Calculated properties

Task: estimate the diffusion Monte Carlo on cohesion (with LDA's fixed nodes, against r²SCAN) result for arsenolite (As4O6) (Fd-3m).
Answer: diffusion Monte Carlo correction to the cohesive energy -0.01 eV/atom

Task: estimate the diffusion Monte Carlo on cohesion (with LDA's fixed nodes, against r²SCAN) result for tetragonal Li$_2$SrCl$_4$ (lithium strontium chloride) (I$\bar{4}$2d).
Answer: diffusion Monte Carlo correction to the cohesive energy 0.04 eV/atom

Task: estimate the diffusion Monte Carlo on cohesion (with LDA's fixed nodes, against r²SCAN) result for orthorhombic KSbTeO$_6$ (Imma).
Answer: diffusion Monte Carlo correction to the cohesive energy -0.14 eV/atom

Task: estimate the diffusion Monte Carlo on cohesion (with LDA's fixed nodes, against r²SCAN) result for monoclinic Ba$_2$P$_2$Se$_6$ (P2$_1$/c).
Answer: diffusion Monte Carlo correction to the cohesive energy -0.01 eV/atom

Task: estimate the diffusion Monte Carlo on cohesion (with LDA's fixed nodes, against r²SCAN) result for tetragonal Mg$_2$TeSe (P$\bar{4}$m2).
Answer: diffusion Monte Carlo correction to the cohesive energy 0.00 eV/atom

Q: What does diffusion Monte Carlo on cohesion (with LDA's fixed nodes, against r²SCAN) give for Ca4AsI5 (C2/m)?
A: The diffusion Monte Carlo correction to the cohesive energy is 0.00 eV/atom.

Task: estimate the diffusion Monte Carlo on cohesion (with LDA's fixed nodes, against r²SCAN) result for wurtzite LiCl.
Answer: diffusion Monte Carlo correction to the cohesive energy 0.09 eV/atom

Q: What does diffusion Monte Carlo on cohesion (with LDA's fixed nodes, against r²SCAN) give for monoclinic Li$_2$B$_2$Se$_5$ (C2/c)?
A: The diffusion Monte Carlo correction to the cohesive energy is 0.05 eV/atom.

Q: What does diffusion Monte Carlo on cohesion (with LDA's fixed nodes, against r²SCAN+rVV10) give for β-Ca$_3$N$_2$?
A: The diffusion Monte Carlo correction to the cohesive energy is -0.33 eV/atom.

Q: What does diffusion Monte Carlo on cohesion (with LDA's fixed nodes, against r²SCAN) give for β-K2SO4-type K$_2$SeO$_4$?
A: The diffusion Monte Carlo correction to the cohesive energy is -0.01 eV/atom.

Task: estimate the diffusion Monte Carlo on cohesion (with LDA's fixed nodes, against r²SCAN) result for tetragonal CaB$_2$C$_2$ (I4/mcm).
Answer: diffusion Monte Carlo correction to the cohesive energy -0.14 eV/atom

Q: What does diffusion Monte Carlo on cohesion (with LDA's fixed nodes, against r²SCAN+rVV10) give for hexagonal K$_6$MgTe$_4$ (potassium magnesium telluride) (P6$_3$mc)?
A: The diffusion Monte Carlo correction to the cohesive energy is -0.04 eV/atom.

Q: What does diffusion Monte Carlo on cohesion (with LDA's fixed nodes, against r²SCAN) give for orthorhombic SrB$_2$O$_4$ (Pbcn)?
A: The diffusion Monte Carlo correction to the cohesive energy is -0.05 eV/atom.

Q: What does diffusion Monte Carlo on cohesion (with LDA's fixed nodes, against r²SCAN) give for orthorhombic CaSbF$_5$ (Pbcm)?
A: The diffusion Monte Carlo correction to the cohesive energy is -0.02 eV/atom.

Q: What does diffusion Monte Carlo on cohesion (with LDA's fixed nodes, against r²SCAN) give for orthorhombic Li$_2$BaTe$_2$ (lithium barium telluride) (Pnma)?
A: The diffusion Monte Carlo correction to the cohesive energy is 0.12 eV/atom.

Q: What does diffusion Monte Carlo on cohesion (with LDA's fixed nodes, against r²SCAN) give for cubic SrBa$_8$B$_6$N$_{12}$ (Pm$\bar{3}$m)?
A: The diffusion Monte Carlo correction to the cohesive energy is -0.11 eV/atom.

Task: estimate the diffusion Monte Carlo on cohesion (with LDA's fixed nodes, against r²SCAN+rVV10) result for cubic K$_4$SrC$_3$N$_6$ (Im$\bar{3}$m).
Answer: diffusion Monte Carlo correction to the cohesive energy -0.09 eV/atom

Task: estimate the diffusion Monte Carlo on cohesion (with LDA's fixed nodes, against r²SCAN+rVV10) result for orthorhombic Rb$_2$LiCl$_3$ (rubidium lithium chloride) (Cmcm).
Answer: diffusion Monte Carlo correction to the cohesive energy 0.03 eV/atom

Q: What does diffusion Monte Carlo on cohesion (with LDA's fixed nodes, against r²SCAN) give for monoclinic Ca$_3$Si$_2$As$_4$ (P2$_1$/c)?
A: The diffusion Monte Carlo correction to the cohesive energy is -0.11 eV/atom.

Q: What does diffusion Monte Carlo on cohesion (with LDA's fixed nodes, against r²SCAN) give for monoclinic Cs$_2$Ba$_2$O$_3$ (cesium barium oxide) (P2$_1$/c)?
A: The diffusion Monte Carlo correction to the cohesive energy is -0.17 eV/atom.

Task: estimate the diffusion Monte Carlo on cohesion (with LDA's fixed nodes, against r²SCAN) result for cubic Sr$_6$P$_3$N (Ia$\bar{3}$).
Answer: diffusion Monte Carlo correction to the cohesive energy -0.16 eV/atom

Task: estimate the diffusion Monte Carlo on cohesion (with LDA's fixed nodes, against r²SCAN) result for monoclinic ScOF (P2$_1$/c).
Answer: diffusion Monte Carlo correction to the cohesive energy -0.12 eV/atom

Q: What does diffusion Monte Carlo on cohesion (with LDA's fixed nodes, against r²SCAN+rVV10) give for Ba9Y2Si6O24 (R-3)?
A: The diffusion Monte Carlo correction to the cohesive energy is -0.13 eV/atom.

Task: estimate the diffusion Monte Carlo on cohesion (with LDA's fixed nodes, against r²SCAN+rVV10) result for β-TeI (C2/m).
Answer: diffusion Monte Carlo correction to the cohesive energy -0.23 eV/atom

Task: estimate the diffusion Monte Carlo on cohesion (with LDA's fixed nodes, against r²SCAN) result for rhombohedral Rb$_2$Ba$_2$O$_3$ (rubidium barium oxide) (R$\bar{3}$m).
Answer: diffusion Monte Carlo correction to the cohesive energy -0.12 eV/atom

Q: What does diffusion Monte Carlo on cohesion (with LDA's fixed nodes, against r²SCAN) give for triclinic BeLiBO$_3$ (P$\bar{1}$)?
A: The diffusion Monte Carlo correction to the cohesive energy is -0.06 eV/atom.

Q: What does diffusion Monte Carlo on cohesion (with LDA's fixed nodes, against r²SCAN+rVV10) give for rock-salt CaTe (Fm-3m)?
A: The diffusion Monte Carlo correction to the cohesive energy is -0.22 eV/atom.

Q: What does diffusion Monte Carlo on cohesion (with LDA's fixed nodes, against r²SCAN) give for orthorhombic NaP$_5$ (sodium phosphide) (Pnma)?
A: The diffusion Monte Carlo correction to the cohesive energy is -0.07 eV/atom.

Q: What does diffusion Monte Carlo on cohesion (with LDA's fixed nodes, against r²SCAN) give for triclinic CsTe$_2$S$_4$ (P1)?
A: The diffusion Monte Carlo correction to the cohesive energy is -0.08 eV/atom.

Task: estimate the diffusion Monte Carlo on cohesion (with LDA's fixed nodes, against r²SCAN) result for orthorhombic BaCl2 (Pnma).
Answer: diffusion Monte Carlo correction to the cohesive energy 0.03 eV/atom

Task: estimate the diffusion Monte Carlo on cohesion (with LDA's fixed nodes, against r²SCAN) result for monoclinic Sr$_3$As$_{14}$ (strontium arsenide) (P2$_1$/c).
Answer: diffusion Monte Carlo correction to the cohesive energy -0.08 eV/atom

Q: What does diffusion Monte Carlo on cohesion (with LDA's fixed nodes, against r²SCAN) give for rhombohedral CaZrN$_2$ (calcium zirconium nitride) (R$\bar{3}$m)?
A: The diffusion Monte Carlo correction to the cohesive energy is 0.06 eV/atom.